With DFT (r²SCAN+U), we obtain for Cu3 Hg1 Mn1 O6 Sb1 (P1) (start: r²SCAN+U) an Eg (r2SCAN+U starting point of G0W0) of 0.36 eV.